r2SCAN+rVV10 run on Pca2_1 Hf0.5Zr0.5O2 (101) slab in vacuum (8 cation layers), polar along c, Hf and Zr ordered in alternate layers, after adsorption of 1 HCl on each face of the 37 Å² cell (remark: not checked against measurements; it may have no barrier to the lower form; only metastable) finished: ⟨d_bond⟩ in cation layer 7 from the P+ face = 2.114 Å, ⟨d_bond⟩ in cation layer 8 from the P+ face = 2.125 Å